Calculated properties

When Ni<sub>2</sub>Al<sub>3</sub> [No. 164] (D513 structure, in tension along [0001], other stresses relaxed) is calculated with PBEsol (remark: not checked against measurements), the nominal tensile strain at the stress maximum is 20 %.

When Rh<sub>2</sub>Si [No. 62] (Co2Si-type structure, axes b < a < c, in tension along [010], other stresses relaxed) is calculated with PBEsol (remark: not checked against measurements; in r2SCAN an instability sets in before the peak), the nominal tensile strain at the stress maximum is 15.7 %.

We ran PBEsol on Ru [Fm-3m] (in tension along [211], other stresses relaxed) (remark: not checked against measurements; in r2SCAN an instability sets in before the peak) and found that its nominal tensile strain at the stress maximum is 20 %.

When SiO<sub>2</sub> [No. 92] (α-cristobalite structure, in tension along [001], other stresses relaxed) is calculated with RPBE (remark: not checked against measurements; in r2SCAN an instability sets in before the peak), the nominal tensile strain at the stress maximum is 43.8 %.